Calculated properties

GaAl3N4 (Cm), -2.25% equibiaxial strain in (001), other strain components zero by MACE-MPA-0+D3(BJ) (machine-learned potential) -> total energy per atom referenced to zero strain 14.93 meV per atom, mean biaxial stress (tension positive) -10.40 GPa
Al3P2As (P3m1), -1.6% biaxial strain parallel to (0001) by MACE-MPA-0 (machine-learned potential) -> total energy per atom referenced to zero strain 6.510 meV per atom, mean biaxial stress (tension positive) -3.078 GPa
CdTe (cadmium telluride), +0.5% biaxial strain parallel to (110) by TPSS -> total energy per atom referenced to zero strain 0.335 meV per atom, mean biaxial stress (tension positive) 0.298 GPa
Pd3Sn (P-6m2), +2.4% biaxial strain parallel to (0001) by SevenNet-0 (machine-learned potential) -> total energy per atom referenced to zero strain 3.540 meV per atom, mean biaxial stress (tension positive) 1.210 GPa
ZrTiCl8 (P2), +1.5% biaxial strain in the (001) plane by r2SCAN+D3(BJ) -> total energy per atom referenced to zero strain 0.838 meV per atom, mean biaxial stress (tension positive) 0.576 GPa
ZnSnO3 (R32), +1% biaxial strain in the (0001) plane by rigid-ion Morse (force field) -> total energy per atom referenced to zero strain 2.155 meV per atom, mean biaxial stress (tension positive) 3.040 GPa
GeSi3 (P3m1), -1.2% biaxial strain parallel to (0001) by DFT (PBEsol) -> total energy per atom referenced to zero strain 4.066 meV per atom, mean biaxial stress (tension positive) -2.691 GPa
InGa6AlN8 (Pm), -1% biaxial strain in the (010) plane by GFN1-xTB (tight binding) -> total energy per atom referenced to zero strain 1.579 meV per atom, mean biaxial stress (tension positive) -1.908 GPa
AlFeP2S6, two-dimensional structure, +1.2% uniaxial strain along the shortest lattice vector by PET-OMat-S (machine-learned potential) -> total energy per atom referenced to zero strain 1.006 meV per atom, uniaxial stress as force per unit width (positive for tension) 0.893 N/m
SnGeS2Se2 (Pm), +2.4% uniaxial strain along [001] by r2SCAN+D3(BJ) -> total energy per atom referenced to zero strain 4.801 meV per atom, uniaxial stress (tension positive) 2.749 GPa
Ta3VO10 (Pm), +1.6% equibiaxial strain in (001), other strain components zero by SevenNet-l3i5 (machine-learned potential) -> total energy per atom referenced to zero strain 7.232 meV per atom, mean biaxial stress (tension positive) 4.929 GPa
L1₀-ordered AuAg, -3% strain applied along the [100] axis by DFT (PBE) (remark: doubtful) -> total energy per atom referenced to zero strain 3.789 meV per atom
WMoN2 (P3m1), +1.5% biaxial strain parallel to (0001) by DFT-LDA (remark: doubtful) -> total energy per atom referenced to zero strain 9.210 meV per atom
Si2CO6 (C2), -1.5% equibiaxial strain in (001), other strain components zero by PET-OMat-S (machine-learned potential) -> total energy per atom referenced to zero strain 2.915 meV per atom, mean biaxial stress (tension positive) -2.954 GPa
Zn5S3Se2 (R3m), -1% strain applied along the [1-100] axis by DFT (PBE) -> total energy per atom referenced to zero strain 0.589 meV per atom, uniaxial stress (tension positive) -0.814 GPa
rock-salt silver chloride, under +4.5% shear between [001] and [110] by GFN1-xTB (tight binding) -> total energy per atom referenced to zero strain 0.352 meV per atom, shear stress τ 0.117 GPa